[r2SCAN+rVV10] hexagonal Ni2 Zn3 Zr1 (space group P6/mmm): density of states within about 0.2 eV of the Fermi level = 0.624 states/eV per atom
[r²SCAN] hexagonal C1 Hf2 Mg1 (space group P6₃/mmc), using the MgTi₂C cell parameters: density of states within about 0.2 eV of the Fermi level = 0.687 states/eV per atom
[HSE] orthorhombic Ag1 Ga1 Sc1 (space group Cmcm): volume = 18.7 Å³ per atom
[HSE] rhombohedral Br6 Li2 Rb1 Sb1 (space group R3̄), under biaxial strain of +0.8% in the (0001) plane: lattice constant a = 7.018 Å, lattice constant c = 24.84 Å, density = 3.295 g/cm³, mean distance to the nearest neighbour = 2.814 Å, shortest distance from Li to its first shell of neighbours = 2.729 Å, longest distance from Li to its first shell of neighbours = 2.852 Å